Calculated properties

interstitial H near the interface of h-BN on monolayer MoS2, 3.6 Å into the h-BN from interface 2, bonded to 1 N at charge +1, bonded to 2 B at charge -1; HSE06+D3(BJ) (remark: one site in one model; one charge is only metastable; includes a wider rearrangement of the stack; not converged with the cell's size; this method missed its lab check; includes rebonding); mass-weighted atomic displacement on charge capture or emission, ΔQ (+1/-1) 127.9 amu^½ Å
gas-phase dissociation RuCp(SiH3)(CO)2⁺ → Ru(SiH3)(CO)2⁺ (rearranged) + Cp; ωB97M-V//ωB97X-D3(BJ) (remark: not checked against measurements); dissociation energy D_0 3.79 eV
amorphous Al$_2$O$_3$ with one added Cd atom, q = +2, average of the lowest-energy sites of the cells; DFT (r2SCAN) (remark: this method missed its lab check; a learned potential made the glass); shortest Cd–X distance (X = any atom) 2.18 Å
reactant complex (RC) of the protolysis RuCl4(g) + CH3OH(g) → Ru(CH3O)Cl3(g) + HCl(g), multiplicity = 1; PW6B95-D3(BJ)//ωB97X-D3(BJ) (remark: not checked against measurements; a ground state's spin is unsure); relative enthalpy at 298 K (vs. separated reactants) -60.3 kJ mol⁻¹
gaseous AsH2I, name: iodoarsine; CCSD(T)//ωB97X-D3(BJ) (remark: not checked against measurements; the ion may have a lower form); adiabatic ionization energy 9.30 eV
single gas-phase pair of neutral O and Ni atoms, lowest electronic state found, head-on collision, vs. center-of-mass energy; scalar-relativistic r2SCAN (remark: not checked against measurements); r$_{min}$(E = 1000 eV) 0.3827 Å; r$_{min}$(E = 3000 eV) 0.2392 Å
clean W(110), recoil ejection of W from the surface, E$_{recoil}$ = 11.18 eV, directed along the outward normal, on the topmost W (10 W–W bonds to the slab), A$_{cell}$ = 0.85 nm², T = 0 K, single run; r2SCAN molecular dynamics; ΔE$_{pot}$(t = 15.94 fs) 1.18 eV; ΔE$_{pot}$(t = 33.28 fs) 2.85 eV; ΔE$_{pot}$(t = 49.12 fs) 4.32 eV; ΔE$_{pot}$(t = 70.85 fs) 6.16 eV; ΔE$_{pot}$(t = 96.8 fs) 7.79 eV; ΔE$_{pot}$(t = 123.11 fs) 8.88 eV
amorphous In-Ga-Zn oxide (In:Ga:Zn = 2:3:1), Ga atom (bonded to 4 O; 2.61 Å from the defect) at interstitial H (charge +1; as a hydroxyl; nearest metals Ga at 2.4 Å, In at 2.4 Å, Zn at 2.5 Å, Ga at 2.6 Å and Ga at 2.9 Å); DFT (r2SCAN) (remark: not checked against measurements; a learned potential made the glass; without the cell's charged background, about 0.2 eV higher per unit of positive charge; with the core hole its sign may differ); initial-state gallium 1s core-electron binding energy minus its mean value in the film without defects 0.09 eV; Ga 1s binding energy shift without final-state effects, relative to the same atom in the absence of the defect 0.07 eV
non-crystalline Ga-Zn oxide of metal composition Ga:Zn = 1:1, Zn atom (neighbours O at 1.95, 2.00, 2.06 and 2.23 Å; nearest metal Zn at 2.73 Å; 1.96 Å from the defect) at an O vacancy (charge +1; the missing O was bonded to 1 Ga and 2 Zn; nearest metals Zn at 1.6 Å, Zn at 2.0 Å, Ga at 2.8 Å, Ga at 3.2 Å and Ga at 3.4 Å); HSE06 on r2SCAN geometries (remark: a learned potential made the glass; this form is never the stable one in HSE06); integrated s spin density within the atom's PAW sphere 0.029 electrons; p-orbital spin population in the atom's PAW sphere 0.033 electrons; l = 2 spin population in the atom's PAW augmentation sphere 0.013 electrons
Co at the (11$\bar{2}$1)[1$\bar{1}$00] symmetric tilt grain boundary in hcp Ru, on Ru sites, solute coverage 1.19 atoms/nm²; DFT (r2SCAN); minimum Co-Ru distance 2.51 Å; Bader charge q$_B$ of the Co impurity 0.25 e; solute-induced expansion normal to the boundary (relative to the clean boundary) -0.02 Å
nickel atom replacing tungsten in a free-standing 2H-WSe$_2$ monolayer; rev-vdW-DF2 (remark: a lower bound, as the guest's own compounds aren't counted; not checked against measurements); neutral dopant formation energy in W-rich conditions with fcc Ni as the dopant reference 3.32 eV; neutral dopant formation energy in Se-rich conditions with fcc Ni as the dopant reference 1.84 eV
one In atom on free-standing graphene with a single C vacancy, at 6% biaxial tension; r2SCAN+rVV10 (remark: this method missed its lab check); −ΔE$_{ads}$ at the most stable site, relative to the free atom 3.72 eV; transition-state energy relative to the isolated atom, for passage through the sheet -3.34 eV; E$_f$ at the lowest-energy site (μ_In = bulk In) -1.08 eV; ΔE$_{TS}$ for passing through the sheet (ref. bulk In) -0.70 eV
reaction [SbCl$_4$(H$_2$O)]⁻ + Cl⁻ ⇌ [SbCl$_5$]²⁻ + H$_2$O in aqueous solution; r2SCAN-D4/SMD//B3LYP-D4 with no outer waters (remark: the same calculation in ωB97M-V/SMD missed its lab check; the method's mean absolute error on like measurements is 8.8 log units); lg K for complex formation at 25 °C 4.0
non-crystalline SiO$_2$ with 1 mol of OH per 6 mol of Si (simulation cell Si$_{36}$O$_{75}$H$_6$), one HCl molecule, deepest energy well in a single cell, centered 2.49 Å from the closest atom of the undisturbed matrix, with a closest contact of 1.69 Å between H and O; PBE0-D3(BJ) on r2SCAN+rVV10 geometries (remark: not checked against measurements; the glass is a bond-switching model); solution energy E$_{sol}$ (gas-phase reference, negative = bound) -0.47 eV
gas-phase reaction GeF4(thf) → GeF4 + THF, thf: tetrahydrofuran; CCSD(T)//PBE0-D3(BJ) (remark: not checked against measurements); bond-breaking enthalpy at 298 K 55.1 kJ mol⁻¹
a-InGaZnO$_4$, Ga atom (bonded to 5 O at 1.85 to 2.05 Å), no defects, quench #7; DFT (r2SCAN) (remark: such values missed their lab check; a learned potential made the glass); nuclear quadrupole coupling constant C_Q of ⁷¹Ga 16.3 MHz; EFG asymmetry parameter η 0.86
insertion channel of the gas-phase SiF$_2$ + SnCl$_4$ reaction leading to Sn(SiClF$_2$)Cl$_3$; transition-state theory with Eckart tunneling on r2SCAN-D4//ωB97X-D3(BJ) (remark: the same calculation in ωB97M-V missed its lab check on rates; may be far slower at low pressure); log10 rate constant (cm3 molecule-1 s-1, 100 °C, high-P limit) -13.0; log10 rate constant (cm3 molecule-1 s-1, 200 °C, high-P limit) -13.2; log10 rate constant (cm3 molecule-1 s-1, 300 °C, high-P limit) -13.4; log10 rate constant (cm3 molecule-1 s-1, 400 °C, high-P limit) -13.4
F-terminated m-ZrO$_2$($\bar{1}$11) (18.0 F nm⁻²), reaction Zr(CH3)2* + F* + CH4(g) → Zr(CH3)3* + HF(g) at a top Zr atom (originally bonded to already come out onto the surface, 6.4 Å from its site, and has 6 F), reconstructed surface, 1.33 nm² cell; r2SCAN+rVV10 (remark: not checked against measurements; includes a rearrangement of the surface; the surface has many rebuilt forms, and lower ones may exist; the surface is metastable, as it has a lower form); ΔE of ligand uptake 2.73 eV
Si adatom on the Si termination of I4/mmm-Pt$_2$Si(001), ideal bulk truncation, energetically most favorable termination; DFT (PBEsol) (remark: not checked against measurements; this ideal face wouldn't be stable in equilibrium); ΔE$_f$^eff vs. stoichiometric bulk at 300 °C 1.91 eV
monoclinic ZrO$_2$, Te-for-O substitution, at the O site with 3 Zr neighbors (average distance 2.09 Å), spin moment 1 μB in the +3 charge state and 0 μB in the +2 charge state, with the +3 charge state in a metastable structure; hybrid DFT (HSE06) (remark: it has rearranged away from the named sites; one charge is never the lowest (negative U); the host also self-traps holes; such energies were too low in their lab check); vertical emission energy for radiative capture of a hole by the defect in charge state +2 1.08 eV; vertical hole photoionization energy of the defect in charge state +3 2.95 eV
diamond cubic Si (space group Fd-3m), interstitial Ir, charge 0, spin 1/2, about Cs symmetry, nucleus: Ir with 6 Si at 2.33 to 2.44 Å, part of the defect, 2.33 Å from the atom with the most spin; r2SCAN on HSE06 geometries (remark: transition-metal guests' couplings missed their lab check; the orbital term is left out, and may be large; the isotropic part lacks core polarization; in a test radical the isotropic part was over 25% off the all-electron value); axial ¹⁹³Ir hyperfine coupling b (A∥ = a + 2b) -3.58 MHz
uncovered (111) face of CoSi$_2$ with a terminal silicon–cobalt–silicon trilayer, surface Si atom (bonded to 3 Co and 3 Si, and to O of the adsorbate; 0.1 Å below the adsorbate-free surface's top heavy atom) beside intact adsorbed SiMe3(OH), adsorption density 0.91 nm⁻²; r2SCAN on r2SCAN+rVV10 geometries; net Bader charge of the silicon atom in the ground state 0.90 e; Bader charge of Si with the core hole (hole charge included) 0.07 e
[Pd(C$_3$H$_4$N$_2$)(H$_2$O)$_3$]²⁺ in aqueous solution, square planar, singlet, ligand bound by 1 ring N, protonated at ring N; ligand, in any protonation state: pyrazole; ωB97M-V/SMD//B3LYP-D4 with no outer waters; highest occupied molecular orbital (HOMO) energy -10.023 eV; orbital energy of the possibly diffuse LUMO -0.855 eV; solvation free energy (continuum model) -878.7 kJ mol⁻¹; dipole moment relative to the centre of mass 8.73 D
AlN(0001), with NH2 on three in four of the top Al atoms and NH3 on the rest, Cl atom (bonded to Zr; accepting an H bond from N; one of 4 alike) of intact adsorbed ZrCl4, coverage 1.00 per nm²; r2SCAN+rVV10 (remark: the slab has an unscreened polarization field); bonded Cl–Zr distance 2.49 Å; acceptor···H separation in the H bond accepted from N–H 2.26 Å; Δz above the uppermost heavy atom of the adsorbate-free surface 2.6 Å
the gas-phase reaction Ag(MeCp) → Ag + MeCp; a collision-limit estimate on CCSD(T)//PBE0-D3(BJ) (remark: not checked against measurements); upper-bound log10 k(p→∞) at 200 °C, with k in s⁻¹ 0.0; upper-bound log10 k(p→∞) at 300 °C, with k in s⁻¹ 2.9; upper-bound log10 k(p→∞) at 400 °C, with k in s⁻¹ 4.9
polar orthorhombic (Pca21) Hf0.75Zr0.25O2 with Al on 12.5% of the cation sites and compensating vacancies on 3.12% of the O sites, stress-free, one quasi-random Hf21Zr7Al4O62 cell; hybrid DFT (HSE06) (remark: not checked against measurements); a lattice parameter 5.289 Å; unit-cell edge b 4.987 Å; cell length c 5.058 Å
LuPd$_2$Si (space group Pnma, no. 62), r2SCAN-optimized geometry, lattice parameters a > b > c; hybrid DFT (HSE06); Sharvin conductance per unit area through the (111) plane 0.237 ×10¹⁵ S/m²
octafluorocyclobutane adsorbed on bare Mo(110), molecular adsorption, coverage 0.89 nm⁻²; rev-vdW-DF2 (remark: the same calculation in r2SCAN+rVV10 missed its lab check); binding energy to the surface (negative if bound) -0.28 eV
bare TiN(100), surface Ti atom (bonded to 5 N, and to Cl of the adsorbate; 0.1 Å above the adsorbate-free surface's top heavy atom) beside reacted HCl (split into Cl (on Ti) and H (on Ti)), coverage 0.86 per nm²; RPBE ΔSCF on r2SCAN+rVV10 geometries (remark: its lab check passed, but had no case like this; other products may be lower); XPS chemical shift of Ti 2p3/2 from the substrate component 0.49 eV
non-crystalline SiO$_2$ carrying 4.1 OH per nm² of surface, surface O atom (bonded to Si; accepting an H bond from N, accepting an H bond from O; 0.4 Å below the adsorbate-free surface's top heavy atom) beside reacted HNEtMe (turned into C3H10N (with H from the slab, with no bond to the surface)), adsorption density 0.69 nm⁻²; r2SCAN ΔSCF on r2SCAN+rVV10 geometries (remark: its lab check passed, but had no case like this; one small patch, and a learned potential made the glass; the surface is metastable, as it has a lower form; other products may be lower); O 1s core-electron binding energy (CEBE) from the adsorbate-free substrate's vacuum level on a scale anchored to one measured line 535.94 eV; XPS chemical shift of O 1s from the substrate component -2.26 eV; O 1s core-level shift excluding final-state screening, relative to the same line of the substrate -1.95 eV; final-state contribution to the O 1s core-level shift relative to the substrate peak -0.31 eV
Si on Ga's site in free-standing monolayer GaS; dielectric-dependent range-separated hybrid r2SCAN; preferred charge state when the Fermi level lies at the middle of the band gap 1 e; highest stable charge state 1 e; minimum stable defect charge q$_{min}$ -1 e
LaCp3 adsorbed on bare Cu(111), molecular adsorption, coverage 1.14 nm⁻²; r2SCAN+rVV10 (remark: at best metastable, as a reacted form is lower in r2SCAN+rVV10); energy cost of deforming the surface to its adsorbed geometry 0.04 eV; adsorbate contribution to the deformation energy 0.45 eV; interaction energy between the distorted adsorbate and distorted surface -1.67 eV; adsorption energy contribution from nonlocal vdW correlation -1.03 eV